| Crystal | Symmetry | Case | Method | Remark | net magnetic moment μ [μ_B/atom] | measured |
|---|---|---|---|---|---|---|
| Y4ZrCo25 | Cmmm | - | PBE | - | 1.17 | - |
| FePt3 | P4/mmm | +1.6% uniaxial strain along [001], other dimensions held | PBEsol | - | 0.00 | unstrained FePt3 (disordered, Fm-3m): saturation moment per atom = 1 μB (disordered by plastic deformation, 24.9 at.% Fe) |
| σ-Ni2P2O7 | P21/c | - | PBE+U | not the ground state | 0.36 | - |
| BiVSe4 | P-6m2 | - | HSE06 | - | 0.18 | - |
| FeO | I-4m2 | - | WC | - | 0.00 | - |
| CoNiAl | P3m1 | -0.75% (10-10) biaxial strain | PBEsol | - | 0.36 | - |
| RuCo2Cu | Cm | +3% (100) biaxial strain | PBEsol | - | 0.91 | - |
| TiCo | P4/nmm | - | PBE | - | 0.53 | - |
| Mn2GaAlPb2 | P4mm | - | WC | doubtful: the result may owe much to the strain of another method's geometry | 1.00 | - |
| CoPtNi | P3m1 | uniaxial strain ε = -0.75% along [11-20] | PBEsol | - | 0.89 | - |
| VMoS2Se2 | P-6m2 | +1.6% (0001) biaxial strain | PBE+D3(BJ) | - | 0.15 | - |
| layered Li2MnO3 | C2/m | uniaxial strain ε = +1.5% along [100] | PW91 | not the ground state | 0.50 | - |
| VOCl | - | two-dimensional structure, biaxially strained in plane by -1% | r2SCAN+rVV10 | - | 0.67 | - |
| YFeO3 | P63/mmc | +3% (0001) biaxial strain | SCAN | not the ground state | 1.00 | - |
| CsCl-type CoGa | - | - | PBEsol | - | 0.00 | - |
| VSi3C4 | P3m1 | constrained to the ZrSi3C4 lattice | HSE03 | - | 0.12 | - |
| Co3Pd | P-3m1 | uniaxial strain ε = +3% along [0001] | PBEsol | - | 1.32 | - |
| Na2FeO4 | Cmcm | -0.8% (001) biaxial strain | HSE06 | - | 0.29 | - |
| EuAuHg2In3 | Pmmn | - | PBE+U | - | 1.02 | - |
| CoPtPdNi | Cmmm | - | AM05 | - | 0.82 | - |
| CrGeTe2 | Pnnm | - | PBE | - | 1.00 | - |
| 1T-VTe2 | - | under uniaxial strain of +3% in the [0001] direction, other dimensions fixed | PBE+rVV10L | - | 0.25 | - |
| Ti3Cr3Al2C4 | P3m1 | constrained to the Ti3Nb3Al2C4 lattice | PBE | - | 0.37 | - |
| Mn2PBr | Cm | - | PBEsol | - | 0.00 | - |
| MnFeO3 | R3c | 3 GPa | PBE+U | - | 1.75 | - |
| MnI2 | C2/m | under uniaxial strain of +1.6% in the [010] direction, other dimensions fixed | LDA | - | 0.00 | - |
| Bi2FeAlO6 | R3 | under uniaxial strain of +2.4% in the [1-100] direction, other dimensions fixed | PBE | not the ground state | 0.50 | - |
| Ni2Cu2N | P4/mmm | - | r2SCAN+rVV10 | - | 0.14 | - |
| Ba2CoCuO6 | P-3m1 | under uniaxial strain of -4.5% in the [0001] direction, other dimensions fixed | PBEsol | - | 0.00 | - |
| H12CuSnN2O6 | P-1 | - | vdW-DF-C09 | - | 0.05 | - |
| CoNiAl2 | P4/mmm | - | LAK | - | 0.22 | - |
| TiTaCo6 | P4/mmm | +3% biaxial strain in the (100) plane | WC | - | 0.55 | - |